According to DFT (r2SCAN), Au1 C2 Ga1 Hf4 (No. 187) has a reflectance (450 nm) of 39 %, a reflectance (550 nm) of 46 %, a reflectance (633 nm) of 45 % and a reflectance (650 nm) of 46 %.

At the DFT (r2SCAN) level, Sr5Pt2Au (I4/mcm) shows a reflectance (450 nm) of 44 %, a reflectance (550 nm) of 52 %, a reflectance (633 nm) of 58 % and a reflectance (650 nm) of 59 %.

At the r2SCAN+rVV10 level, La5 Pt1 Sb2 (No. 55) shows a reflectance (450 nm) of 36 %, a reflectance (550 nm) of 40 %, a reflectance (633 nm) of 45 % and a reflectance (650 nm) of 45 %.

At the DFT (r2SCAN) level, B1 Cu2 Se3 (No. 36) shows a reflectance (450 nm) of 21 %, a reflectance (550 nm) of 15 %, a reflectance (633 nm) of 8 % and a reflectance (650 nm) of 7 %.

According to DFT (r2SCAN), Y2NiAs2 (P63/mmc) has a reflectance (450 nm) of 37 %, a reflectance (550 nm) of 41 %, a reflectance (633 nm) of 42 % and a reflectance (650 nm) of 40 %.

According to DFT (r2SCAN), Ag4 Ba1 Ca2 Mg1 (No. 166) has a reflectance (450 nm) of 75 %, a reflectance (550 nm) of 78 %, a reflectance (633 nm) of 69 % and a reflectance (650 nm) of 68 %.

At the DFT (r2SCAN) level, Cu9 La3 Pd2 (No. 71) shows a reflectance (450 nm) of 49 %, a reflectance (550 nm) of 51 %, a reflectance (633 nm) of 55 % and a reflectance (650 nm) of 56 %.

According to DFT (r2SCAN), Ba1 In3 Mg2 (No. 194) has a reflectance (450 nm) of 66 %, a reflectance (550 nm) of 69 %, a reflectance (633 nm) of 71 % and a reflectance (650 nm) of 71 %.

According to DFT (r2SCAN), La1 S4 Y2 (No. 63) has a reflectance (450 nm) of 16 %, a reflectance (550 nm) of 12 %, a reflectance (633 nm) of 10 % and a reflectance (650 nm) of 10 %.

At the DFT (r2SCAN) level, Ag1 La2 Sc1 (No. 44) shows a reflectance (450 nm) of 62 %, a reflectance (550 nm) of 61 %, a reflectance (633 nm) of 63 % and a reflectance (650 nm) of 63 %.

At the DFT (r2SCAN) level, Ag4 La1 Sc5 (No. 123) shows a reflectance (450 nm) of 45 %, a reflectance (550 nm) of 52 %, a reflectance (633 nm) of 57 % and a reflectance (650 nm) of 57 %.

At the DFT (r2SCAN) level, Au6 Hf1 Sc1 (No. 12) shows a reflectance (450 nm) of 40 %, a reflectance (550 nm) of 44 %, a reflectance (633 nm) of 54 % and a reflectance (650 nm) of 56 %.

According to DFT (r2SCAN), Fe3 Ge1 Mg2 (No. 194) has a reflectance (450 nm) of 54 %, a reflectance (550 nm) of 55 %, a reflectance (633 nm) of 55 % and a reflectance (650 nm) of 55 %.

At the DFT (r2SCAN) level, Ga1 Sc2 Sn3 (No. 141) shows a reflectance (450 nm) of 55 %, a reflectance (550 nm) of 59 %, a reflectance (633 nm) of 60 % and a reflectance (650 nm) of 60 %.

At the DFT (r2SCAN) level, Mo1 O5 Pb1 Rb1 (No. 15) shows a reflectance (450 nm) of 13 %, a reflectance (550 nm) of 9 %, a reflectance (633 nm) of 35 % and a reflectance (650 nm) of 37 %.

According to DFT (r2SCAN), Au2 La3 Ru1 (No. 65) has a reflectance (450 nm) of 51 %, a reflectance (550 nm) of 58 %, a reflectance (633 nm) of 57 % and a reflectance (650 nm) of 57 %.

According to DFT (r2SCAN), Ba1 Ge3 Ni1 (No. 107) has a reflectance (450 nm) of 50 %, a reflectance (550 nm) of 54 %, a reflectance (633 nm) of 53 % and a reflectance (650 nm) of 53 %.

At the DFT (r2SCAN) level, Al3 Cu2 Pd1 Zr3 (No. 189) shows a reflectance (450 nm) of 52 %, a reflectance (550 nm) of 52 %, a reflectance (633 nm) of 54 % and a reflectance (650 nm) of 54 %.

According to DFT (r2SCAN), Mn2 Nb1 Ti6 (No. 12) has a reflectance (450 nm) of 58 %, a reflectance (550 nm) of 57 %, a reflectance (633 nm) of 58 % and a reflectance (650 nm) of 58 %.

At the DFT (r2SCAN) level, Ca1 In6 Ni4 (No. 121) shows a reflectance (450 nm) of 58 %, a reflectance (550 nm) of 57 %, a reflectance (633 nm) of 56 % and a reflectance (650 nm) of 56 %.

At the DFT (r2SCAN) level, Ag8 Ga2 Mg1 (No. 12) shows a reflectance (450 nm) of 71 %, a reflectance (550 nm) of 74 %, a reflectance (633 nm) of 76 % and a reflectance (650 nm) of 77 %.

At the DFT (r2SCAN) level, Hf2 Mg1 Mo1 (No. 123) shows a reflectance (450 nm) of 47 %, a reflectance (550 nm) of 48 %, a reflectance (633 nm) of 53 % and a reflectance (650 nm) of 54 %.

At the DFT (r2SCAN) level, Pd4AuAl (C2/m) shows a reflectance (450 nm) of 53 %, a reflectance (550 nm) of 58 %, a reflectance (633 nm) of 63 % and a reflectance (650 nm) of 63 %.

At the DFT (r2SCAN) level, Li4CoH6 (P4/mnc) shows a reflectance (450 nm) of 7 %, a reflectance (550 nm) of 3 %, a reflectance (633 nm) of 28 % and a reflectance (650 nm) of 37 %.